Simulation summary

[r²SCAN] ordered Hf0.5Ti0.5S2(100) surface (P21), d_slab = 17.4 Å: ionization potential (IP) = 6.3 eV
[WC] KAuSe(010) surface (Cmcm), d_slab = 16.3 Å: ionization potential (IP) = 4.5 eV
[TM] MgCd2STe2(010) surface (Imm2), d_slab = 6.6 Å: ionization potential (IP) = 5.6 eV
[HSE06] Sr2OsH6 (Fm-3m), (110) surface, 10.7 Å film: ionization potential (IP) = 4.4 eV